Calculated properties

Task: estimate the r2SCAN meta-GGA result for monoclinic GaAg3La (Cm).
Answer: permittivity at 633 nm (ε1) -9.3 and permittivity at 633 nm (ε2) 16

Q: What does r²SCAN+rVV10 give for cubic NbRb3Po4 (I-43m)?
A: The mean Bader basin volume (Rb) is 31.2 Å³, the mean Bader basin volume (Nb) is 20.1 Å³ and the mean Bader basin volume (Po) is 59.0 Å³.

Q: What does r²SCAN+rVV10 give for monoclinic Sn2BiTl3Te6 (C2/m)?
A: The mean Bader charge (Tl) is 0.42 e, the mean Bader charge (Bi) is 0.80 e, the mean Bader charge (Sn) is 0.77 e and the mean Bader charge (Te) is -0.60 e.

Q: What does r2SCAN meta-GGA give for MgZr2Al (P4/mmm)?
A: The interband ε2 (0.5 eV) is 64, the interband ε2 (0.75 eV) is 47, the interband ε2 (1 eV) is 27, the interband ε2 (1.25 eV) is 21, the interband ε2 (1.5 eV) is 20 and the interband ε2 (2 eV) is 17.